amorphous Ga-Zn-O with Ga:Zn = 1:5, Zn atom (bonded to 4 O; 3.84 Å from the defect) at an O vacancy (charge 0; the missing O was bonded to 1 Ga and 2 Zn; nearest metals Zn at 1.6 Å, Zn at 1.6 Å, Ga at 2.4 Å, Zn at 2.7 Å and Zn at 2.8 Å)
functional: DFT (r2SCAN)
remark: not checked against measurements; a learned potential made the glass; with the core hole its sign may differ
Zn 1s XPS binding energy shift (initial-state approximation) referenced to the mean of all Zn sites in the defect-free film: -0.12 eV
ΔEB(Zn 1s, initial state) with respect to the same site in the defect-free cell: 0.10 eV